Calculated properties

| compound | symmetry | theory | result |
|---|---|---|---|
| C4H4O2 | No. 4 | r2SCAN+rVV10 shifted to the HSE06 gap | long-wavelength refractive index 1.69; electronic dielectric constant 2.87; RI at 589 nm 1.73; Δn (long-wavelength limit) 0.345; double refraction for 589 nm light 0.376; V-number 31 |
| AcHfS6U | No. 163 | r2SCAN+rVV10 | mean Bader basin volume V_Bader of Ac 25.7 Å³; mean Bader basin volume V_Bader of U 18.2 Å³; mean Bader basin volume V_Bader of Hf 12.3 Å³; mean Bader basin volume V_Bader of S 31.0 Å³ |
| Ca2AtBr3 | R-3m | r2SCAN shifted to the HSE06 gap + spin-orbit coupling | ordinary-ray index of refraction at a wavelength of 589 nm 1.90; nc(589 nm) 1.89 |
| CoMnO4 | No. 2 | r2SCAN+U | Co 3d orbital occupancy per atom 6.9; occupied Co 3d band center relative to the valence band maximum -3.75 eV; Mn 3d orbital occupancy per atom 4.8; occupied Mn 3d band center relative to the valence band maximum -4.32 eV; O 2p orbital occupancy per atom 4.9; occupied O 2p band center relative to the valence band maximum -3.44 eV |
| Ac2AgAu3 | No. 25 | r2SCAN meta-GGA | maximum ρλ over the transport axes 20.5 ×10⁻¹⁶ Ω m² |
| BiCaIn | No. 62 | r2SCAN+rVV10 | maximum ρλ over the transport axes 51.8 ×10⁻¹⁶ Ω m² |
| C15b AuBe5 | - | r2SCAN meta-GGA | 400–700 nm absorption cross section per volume of a sphere in water in the small-particle limit 8.5 μm²/μm³; 700–1350 nm absorption cross section per volume of a sphere in water in the small-particle limit 12 μm²/μm³ |
| BaIrZn3 | No. 74 | r2SCAN meta-GGA | Im ε_inter at ħω = 0.5 eV 21; Im ε_inter at ħω = 0.75 eV 20; Im ε_inter at ħω = 1 eV 17; Im ε_inter at ħω = 1.25 eV 12; Im ε_inter at ħω = 1.5 eV 7.6; Im ε_inter at ħω = 2 eV 9.7 |
| Ti2Rh5Sn | Pbam | r2SCAN meta-GGA | Fermi-level DOS projected onto Ti 3d orbitals (per eV per Ti atom) 0.20; Fermi-level DOS projected onto Rh 4d orbitals (per eV per Rh atom) 0.46; Fermi-level DOS projected onto Sn 5s orbitals (per eV per Sn atom) 0.015; Fermi-level DOS projected onto Sn 5p orbitals (per eV per Sn atom) 0.11 |
| Y2CuGa2 | C2/m | r2SCAN meta-GGA | stiffness coefficient c11 139 GPa; stiffness coefficient c12 48.4 GPa; stiffness coefficient c13 42.4 GPa; stiffness coefficient c22 157 GPa; stiffness coefficient c23 51.6 GPa; stiffness coefficient c33 138 GPa |
| Cs3RbBr4 | Cmmm | r2SCAN+rVV10 | Cs 5p orbital occupancy per atom 6.0; occupied Cs 5p band center relative to the valence band maximum -6.24 eV; Rb 4p orbital occupancy per atom 6.0; occupied Rb 4p band center relative to the valence band maximum -8.83 eV; Br 4p orbital occupancy per atom 5.8; occupied Br 4p band center relative to the valence band maximum -0.31 eV |
| B4CaW | No. 55 | r2SCAN meta-GGA | DOS at the Fermi level (SOC included) 0.09 per eV per atom; cohesive energy including spin-orbit coupling 6.11 eV atom⁻¹ |
| CsPuGeS4 | P-1 | r2SCAN+rVV10 | mean atomic volume 27.8 Å3/atom |
| GaLa3Ru3 | No. 63 | r2SCAN meta-GGA | unscreened Drude plasma energy 2.91 eV; unscreened plasma energy (minimum over polarisation directions) 2.27 eV; lowest plasmon energy 10.94 eV; opaque-surface solar absorptance α_sol 40 %; luminous transmittance of a 10 nm thick film 17 %; width of the hyperbolic frequency range 0.00 eV |
| O5Pb3Ti | No. 4 | r2SCAN meta-GGA | K/G 1.11; longitudinal sound velocity vL 2.68 km s⁻¹; shear sound velocity 1.71 km s⁻¹; mean sound velocity vm 1.88 km s⁻¹; TD 213 K; lower limit of lattice thermal conductivity 0.49 W/mK |
| Fe5Ir | No. 123 | r2SCAN meta-GGA | wavelength of the reflectance dip 470 nm; reflectance at the dip 51 % |
| C3H3LiMnO6 | No. 198 | r2SCAN+U+rVV10 | magnitude of CQ(Mn) 13.6 MHz; highest Mn NQR frequency 4.08 MHz; principal EFG component Vzz at the H site 2.51 ×10²¹ V/m²; η of the EFG at H 0.04; magnitude of CQ(H) 0.173 MHz; highest H NQR frequency 0.132 MHz |
| Tl2AuInBr6 | P1 | r2SCAN+rVV10 | occupied In 5s band center relative to the valence band maximum -6.04 eV; In 5p orbital occupancy per atom 1.5; Br 4p orbital occupancy per atom 5.3; occupied Br 4p band center relative to the valence band maximum -1.88 eV |
| AlMg4Zn2 | No. 166 | r2SCAN meta-GGA | enthalpy of formation 0.01 eV atom⁻¹ |
| Mg6Rh5Sn | No. 71 | r2SCAN meta-GGA | ⟨q_Bader⟩(Mg) 1.58 e; ⟨q_Bader⟩(Rh) -1.76 e; ⟨q_Bader⟩(Sn) -0.69 e |
| Cu3Hf4O12Sr | No. 204 | r2SCAN meta-GGA | shear modulus 104 GPa; modulus of elasticity 267 GPa; Poisson ratio 0.29; calculated density 8.42 g/cc; hydrostatic bulk modulus 209 GPa; universal anisotropic index 0.18 |
| As4PS3Sc8 | No. 166 | r2SCAN meta-GGA | enthalpy of formation -1.83 eV atom⁻¹ |
| ordered HfNi2Ga0.5Al0.5 | No. 164 | r2SCAN meta-GGA | unscreened Drude plasma energy 4.49 eV; unscreened plasma energy (minimum over polarisation directions) 3.46 eV; lowest plasmon energy 15.59 eV; opaque-surface solar absorptance α_sol 48 %; luminous transmittance of a 10 nm thick film 33 %; width of the hyperbolic frequency range 0.00 eV |
| C3Ga3Mo2Ta4 | No. 15 | r2SCAN meta-GGA | ωp 3.58 eV; root mean square (RMS) electron velocity on the Fermi surface 4.10 ×10⁵ m/s; resistivity–mean free path product (ρλ) 16.9 ×10⁻¹⁶ Ω m²; smallest principal plasma frequency 2.36 eV; maximum plasma energy ħω_p 4.14 eV; ρλ along the most favorable axis 13.1 ×10⁻¹⁶ Ω m² |